{"formula": "rutile TiO2", "case": "ruthenium replacing titanium, total magnetization (μB): 3 for q = +1, 2 for q = 0, metastable minimum for q = +1", "xc": "HISS", "remark": "depends on the cell's size; such values missed their lab check", "reorganization energy in charge state +1, from the optimized geometry of charge state 0 [eV]": 0.90, "Huang–Rhys factor in charge state +1, starting from the geometry of charge state 0": 13, "energy of the effective phonon mode at charge +1, 1D configuration coordinate for the +1/0 transition [meV]": 62, "reorganization energy in charge state 0, from the optimized geometry of charge state +1 [eV]": 0.92, "Huang–Rhys factor in charge state 0, starting from the geometry of charge state +1": 14, "energy of the effective phonon mode at charge 0, 1D configuration coordinate for the +1/0 transition [meV]": 61}
{"formula": "monoclinic HfO2", "case": "titanium replacing hafnium complexed with a vacancy on the oxygen sublattice, 4-coordinate O site, mean O–Hf bond length 2.20 Å, spin-only moments 1 μB (charge -1) and 2 μB (charge -2)", "xc": "DD-r²SCAN", "remark": "such values missed their lab check", "reorganization energy in charge state -1, from the optimized geometry of charge state -2 [eV]": 0.86, "Huang–Rhys factor in charge state -1, starting from the geometry of charge state -2": 17, "energy of the effective phonon mode at charge -1, 1D configuration coordinate for the -1/-2 transition [meV]": 43, "reorganization energy in charge state -2, from the optimized geometry of charge state -1 [eV]": 0.83, "Huang–Rhys factor in charge state -2, starting from the geometry of charge state -1": 17, "energy of the effective phonon mode at charge -2, 1D configuration coordinate for the -1/-2 transition [meV]": 41}
{"formula": "4H-SiC", "case": "chlorine replacing carbon complexed with a hydrogen interstitial defect, h configuration on the C sublattice, M(q = 0) = 0 μ_B, M(q = -1) = 1 μ_B", "xc": "HSE06", "remark": "a lower electronic state was found; depends on the cell's size; such values missed their lab check", "reorganization energy in charge state 0, from the optimized geometry of charge state -1 [eV]": 0.61, "Huang–Rhys factor in charge state 0, starting from the geometry of charge state -1": 11, "energy of the effective phonon mode at charge 0, 1D configuration coordinate for the 0/-1 transition [meV]": 51, "reorganization energy in charge state -1, from the optimized geometry of charge state 0 [eV]": 0.46, "Huang–Rhys factor in charge state -1, starting from the geometry of charge state 0": 8.9, "energy of the effective phonon mode at charge -1, 1D configuration coordinate for the 0/-1 transition [meV]": 46}
{"formula": "c-In2O3", "case": "nitrogen replacing oxygen, spin magnetic moments of 0 and 1 μB in charge states +5 and +4, respectively", "xc": "HISS", "remark": "it has rearranged away from the named sites; an unsure charge correction; the same atoms are lower as another defect; such values missed their lab check", "reorganization energy in charge state +5, from the optimized geometry of charge state +4 [eV]": 1.52, "Huang–Rhys factor in charge state +5, starting from the geometry of charge state +4": 46, "energy of the effective phonon mode at charge +5, 1D configuration coordinate for the +5/+4 transition [meV]": 30, "reorganization energy in charge state +4, from the optimized geometry of charge state +5 [eV]": 1.59, "Huang–Rhys factor in charge state +4, starting from the geometry of charge state +5": 48, "energy of the effective phonon mode at charge +4, 1D configuration coordinate for the +5/+4 transition [meV]": 30}
{"formula": "sapphire (Al2O3)", "case": "vanadium replacing aluminum, spin magnetic moments of 0 and 1 μB in charge states +2 and +1, respectively", "xc": "HISS", "remark": "such values missed their lab check", "reorganization energy in charge state +2, from the optimized geometry of charge state +1 [eV]": 1.32, "Huang–Rhys factor in charge state +2, starting from the geometry of charge state +1": 17, "energy of the effective phonon mode at charge +2, 1D configuration coordinate for the +2/+1 transition [meV]": 71, "reorganization energy in charge state +1, from the optimized geometry of charge state +2 [eV]": 1.45, "Huang–Rhys factor in charge state +1, starting from the geometry of charge state +2": 19, "energy of the effective phonon mode at charge +1, 1D configuration coordinate for the +2/+1 transition [meV]": 71}
{"formula": "α-quartz SiO2", "sg": "P3221", "case": "Ge on Si's site next to a vacancy of O, net spin 0 μB at charge 0 and 1 μB at charge -1", "xc": "DD-r²SCAN", "remark": "the same atoms are lower as another defect; from an extrapolated curve; such values missed their lab check", "reorganization energy in charge state -1, from the optimized geometry of charge state 0 [eV]": 2.29, "Huang–Rhys factor in charge state -1, starting from the geometry of charge state 0": 87}
{"formula": "ZnTe", "case": "germanium replacing zinc, spin magnetic moments of 0 and 1 μB in charge states +2 and +1, respectively", "xc": "HSE06", "remark": "such values missed their lab check", "reorganization energy in charge state +2, from the optimized geometry of charge state +1 [eV]": 0.31, "Huang–Rhys factor in charge state +2, starting from the geometry of charge state +1": 19, "energy of the effective phonon mode at charge +2, 1D configuration coordinate for the +2/+1 transition [meV]": 15, "reorganization energy in charge state +1, from the optimized geometry of charge state +2 [eV]": 0.33, "Huang–Rhys factor in charge state +1, starting from the geometry of charge state +2": 21, "energy of the effective phonon mode at charge +1, 1D configuration coordinate for the +2/+1 transition [meV]": 15}
{"formula": "HfZrO4", "sg": "Pc, no. 7", "case": "iron replacing hafnium, total magnetization (μB): 4 for q = +2, 5 for q = +1, metastable minimum for q = +1", "xc": "HSE06", "remark": "the same atoms are lower as another defect; a lower electronic state was found; such values missed their lab check", "reorganization energy in charge state +2, from the optimized geometry of charge state +1 [eV]": 0.99, "Huang–Rhys factor in charge state +2, starting from the geometry of charge state +1": 25, "energy of the effective phonon mode at charge +2, 1D configuration coordinate for the +2/+1 transition [meV]": 33, "reorganization energy in charge state +1, from the optimized geometry of charge state +2 [eV]": 1.28, "Huang–Rhys factor in charge state +1, starting from the geometry of charge state +2": 37, "energy of the effective phonon mode at charge +1, 1D configuration coordinate for the +2/+1 transition [meV]": 30}
{"formula": "fluorite CaF2", "case": "vacancy on the calcium sublattice, spin magnetic moments of 0 and 1 μB in charge states 0 and -1, respectively", "xc": "r2SCAN", "remark": "from an extrapolated curve; such values missed their lab check", "reorganization energy in charge state 0, from the optimized geometry of charge state -1 [eV]": 1.46}
{"formula": "rutile SnO2", "case": "bismuth replacing tin, spin magnetic moments of 0 and 1 μB in charge states +1 and 0, respectively", "xc": "HISS", "remark": "from an extrapolated curve; such values missed their lab check", "reorganization energy in charge state 0, from the optimized geometry of charge state +1 [eV]": 1.11, "Huang–Rhys factor in charge state 0, starting from the geometry of charge state +1": 18}
{"formula": "AlN", "case": "sodium replacing aluminum, spin magnetic moments of 3 and 2 μB in charge states +1 and 0, respectively", "xc": "r2SCAN", "remark": "the spin is unsure; such values missed their lab check", "reorganization energy in charge state +1, from the optimized geometry of charge state 0 [eV]": 0.44, "Huang–Rhys factor in charge state +1, starting from the geometry of charge state 0": 6.5, "energy of the effective phonon mode at charge +1, 1D configuration coordinate for the +1/0 transition [meV]": 52, "reorganization energy in charge state 0, from the optimized geometry of charge state +1 [eV]": 0.41, "Huang–Rhys factor in charge state 0, starting from the geometry of charge state +1": 5.6, "energy of the effective phonon mode at charge 0, 1D configuration coordinate for the +1/0 transition [meV]": 55}
{"formula": "monoclinic InGaZnO4", "sg": "P2/m, no. 10", "case": "tungsten replacing indium complexed with a vacancy on the zinc sublattice, ordered cation arrangement, at the In site with 6 O nearest neighbours, mean distance 2.19 Å, net magnetization 1 μB in charge state +2 and 0 μB in charge state +1", "xc": "HISS", "remark": "such values missed their lab check", "reorganization energy in charge state +2, from the optimized geometry of charge state +1 [eV]": 1.43, "Huang–Rhys factor in charge state +2, starting from the geometry of charge state +1": 54, "energy of the effective phonon mode at charge +2, 1D configuration coordinate for the +2/+1 transition [meV]": 23, "reorganization energy in charge state +1, from the optimized geometry of charge state +2 [eV]": 1.64, "Huang–Rhys factor in charge state +1, starting from the geometry of charge state +2": 47, "energy of the effective phonon mode at charge +1, 1D configuration coordinate for the +2/+1 transition [meV]": 32}
{"formula": "Si", "case": "magnesium at a substitutional site, spin magnetic moments of 1 and 0 μB in charge states -1 and -2, respectively", "xc": "r2SCAN", "remark": "from an extrapolated curve; such values missed their lab check", "reorganization energy in charge state -1, from the optimized geometry of charge state -2 [eV]": 0.06, "Huang–Rhys factor in charge state -1, starting from the geometry of charge state -2": 2.6}
{"formula": "sinoite (Si2N2O)", "case": "cobalt replacing silicon, spin magnetic moments of 4 and 3 μB in charge states -1 and -2, respectively", "xc": "DD-r²SCAN", "remark": "such values missed their lab check", "reorganization energy in charge state -1, from the optimized geometry of charge state -2 [eV]": 0.84, "Huang–Rhys factor in charge state -1, starting from the geometry of charge state -2": 13, "energy of the effective phonon mode at charge -1, 1D configuration coordinate for the -1/-2 transition [meV]": 55, "reorganization energy in charge state -2, from the optimized geometry of charge state -1 [eV]": 0.82, "Huang–Rhys factor in charge state -2, starting from the geometry of charge state -1": 13, "energy of the effective phonon mode at charge -2, 1D configuration coordinate for the -1/-2 transition [meV]": 52}
{"formula": "β-Ga2O3", "case": "lead replacing gallium, 6-coordinate Ga site, mean Ga–O bond length 2.00 Å, spin-only moments 0 μB (charge +1) and 1 μB (charge 0)", "xc": "DD-r²SCAN", "remark": "one charge is never the lowest (negative U); from an extrapolated curve; such values missed their lab check", "reorganization energy in charge state 0, from the optimized geometry of charge state +1 [eV]": 1.25, "Huang–Rhys factor in charge state 0, starting from the geometry of charge state +1": 30}
{"formula": "cubic diamond (C)", "case": "manganese at a substitutional site, spin magnetic moments of 1 and 0 μB in charge states 0 and -1, respectively", "xc": "r2SCAN", "remark": "such values missed their lab check", "reorganization energy in charge state 0, from the optimized geometry of charge state -1 [eV]": 0.04, "Huang–Rhys factor in charge state 0, starting from the geometry of charge state -1": 0.36, "energy of the effective phonon mode at charge 0, 1D configuration coordinate for the 0/-1 transition [meV]": 98, "reorganization energy in charge state -1, from the optimized geometry of charge state 0 [eV]": 0.04, "Huang–Rhys factor in charge state -1, starting from the geometry of charge state 0": 0.36, "energy of the effective phonon mode at charge -1, 1D configuration coordinate for the 0/-1 transition [meV]": 100}
{"formula": "tetragonal ZrSiO4", "sg": "I41/amd, no. 141", "case": "vacancy on the zirconium sublattice, spin magnetic moments of 1 and 0 μB in charge states -3 and -4, respectively", "xc": "HSE06", "remark": "one charge is never the lowest (negative U); such values missed their lab check", "reorganization energy in charge state -3, from the optimized geometry of charge state -4 [eV]": 0.97, "Huang–Rhys factor in charge state -3, starting from the geometry of charge state -4": 19, "energy of the effective phonon mode at charge -3, 1D configuration coordinate for the -3/-4 transition [meV]": 43, "reorganization energy in charge state -4, from the optimized geometry of charge state -3 [eV]": 1.54, "Huang–Rhys factor in charge state -4, starting from the geometry of charge state -3": 26, "energy of the effective phonon mode at charge -4, 1D configuration coordinate for the -3/-4 transition [meV]": 53}
{"formula": "β-Si3N4", "sg": "P63/m, no. 176", "case": "germanium replacing silicon complexed with a hydrogen interstitial defect, spin magnetic moments of 0 and 1 μB in charge states +1 and 0, respectively", "xc": "DD-r²SCAN", "remark": "it has rearranged away from the named sites; one charge is never the lowest (negative U); from an extrapolated curve; such values missed their lab check", "reorganization energy in charge state 0, from the optimized geometry of charge state +1 [eV]": 3.48}
{"formula": "zinc-blende GaP", "sg": "F-43m", "case": "interstitial H, net spin 1 μB at charge 0 and 0 μB at charge -1, in a metastable form at charge 0", "xc": "r2SCAN", "remark": "one charge is never the lowest (negative U); such values missed their lab check", "reorganization energy in charge state 0, from the optimized geometry of charge state -1 [eV]": 0.43, "Huang–Rhys factor in charge state 0, starting from the geometry of charge state -1": 25, "energy of the effective phonon mode at charge 0, 1D configuration coordinate for the 0/-1 transition [meV]": 16, "reorganization energy in charge state -1, from the optimized geometry of charge state 0 [eV]": 0.42, "Huang–Rhys factor in charge state -1, starting from the geometry of charge state 0": 18, "energy of the effective phonon mode at charge -1, 1D configuration coordinate for the 0/-1 transition [meV]": 22}
{"formula": "zinc-blende ZnS", "case": "antisite sulfur on the zinc sublattice, spin magnetic moments of 0 and 1 μB in charge states +2 and +1, respectively", "xc": "HSE06", "remark": "the spin is unsure; a lower electronic state was found; such values missed their lab check", "reorganization energy in charge state +2, from the optimized geometry of charge state +1 [eV]": 0.54, "Huang–Rhys factor in charge state +2, starting from the geometry of charge state +1": 22, "energy of the effective phonon mode at charge +2, 1D configuration coordinate for the +2/+1 transition [meV]": 23, "reorganization energy in charge state +1, from the optimized geometry of charge state +2 [eV]": 1.23, "Huang–Rhys factor in charge state +1, starting from the geometry of charge state +2": 65, "energy of the effective phonon mode at charge +1, 1D configuration coordinate for the +2/+1 transition [meV]": 18}
{"formula": "cubic Y2O3", "sg": "Ia-3, no. 206", "case": "vacancy on the yttrium sublattice, 6-coordinate Y site, mean Y–O bond length 2.28 Å, spin-only moments 1 μB (charge -2) and 0 μB (charge -3)", "xc": "HISS", "remark": "one charge is never the lowest (negative U); such values missed their lab check", "reorganization energy in charge state -2, from the optimized geometry of charge state -3 [eV]": 1.41, "Huang–Rhys factor in charge state -2, starting from the geometry of charge state -3": 36, "energy of the effective phonon mode at charge -2, 1D configuration coordinate for the -2/-3 transition [meV]": 34, "reorganization energy in charge state -3, from the optimized geometry of charge state -2 [eV]": 1.47, "Huang–Rhys factor in charge state -3, starting from the geometry of charge state -2": 35, "energy of the effective phonon mode at charge -3, 1D configuration coordinate for the -2/-3 transition [meV]": 38}
{"formula": "A-type La2O3", "case": "fluorine replacing oxygen, 6-coordinate O site, mean O–La bond length 2.73 Å, spin-only moments 0 μB (charge +1) and 1 μB (charge 0)", "xc": "DD-r²SCAN", "remark": "from an extrapolated curve; such values missed their lab check", "reorganization energy in charge state 0, from the optimized geometry of charge state +1 [eV]": 0.91, "Huang–Rhys factor in charge state 0, starting from the geometry of charge state +1": 26}
{"formula": "wurtzite GaN", "sg": "P63mc", "case": "Ca on Ga's site next to a vacancy of Ga, net spin 2 μB at charge +2 and 1 μB at charge +1", "xc": "HISS", "remark": "the same atoms are lower as another defect; such values missed their lab check", "reorganization energy in charge state +2, from the optimized geometry of charge state +1 [eV]": 0.79, "Huang–Rhys factor in charge state +2, starting from the geometry of charge state +1": 21, "energy of the effective phonon mode at charge +2, 1D configuration coordinate for the +2/+1 transition [meV]": 34, "reorganization energy in charge state +1, from the optimized geometry of charge state +2 [eV]": 0.79, "Huang–Rhys factor in charge state +1, starting from the geometry of charge state +2": 20, "energy of the effective phonon mode at charge +1, 1D configuration coordinate for the +2/+1 transition [meV]": 34}
{"formula": "2H-MoTe2", "sg": "P63/mmc, no. 194", "case": "rhodium replacing molybdenum", "xc": "HSE06", "remark": "unreliable, as a larger cell changes the relaxation energy greatly", "lattice relaxation energy for hole capture by the -1 charge state [eV]": 0.15, "average vibrational quantum for hole capture by a center of charge -1 [meV]": 13}